First-principles data

| Compound | Space group | System | Theory | Remark | Specific surface energy [J/m²] |
|---|---|---|---|---|---|
| HfPtSi | Pnma | (101) surface | LDA | - | 2.54 |
| Bi2GaO5 | Cc, no. 9 | (10-1) surface plane | r2SCAN | may be polar | 0.71 |
| Ti2ReOs | Fm-3m, no. 225 | (331) surface plane | r2SCAN+rVV10 | - | 3.65 |
| Dy2Ni2Cu | Immm, no. 71 | (013) surface plane, non-spin-polarized | r2SCAN | - | 1.36 |
| Ba8Nb7O24 | P-3m1, no. 164 | (0001) surface plane | r2SCAN | - | 0.66 |
| BaGa2GeS6 (BGGS) | P1, no. 1 | (100) surface plane | r2SCAN | - | 0.50 |
| rutile tantalum dioxide | - | (210) surface plane | r2SCAN | - | 1.44 |
| CdSiSb2 | I-42d, no. 122 | (114) surface plane | r2SCAN+rVV10 | - | 0.69 |
| YHf3N | Pm-3m, no. 221 | (100) surface plane | r2SCAN | - | 1.39 |
| La3Ga | Pm-3m, no. 221 | (100) surface plane | r2SCAN | - | 0.79 |
| Al2CTe | I-42d, no. 122 | (102) surface plane | r2SCAN+rVV10 | - | 1.26 |
| InCl3 (indium(III) chloride) | C2/m, no. 12 | (11-2) surface plane | r2SCAN | - | 0.13 |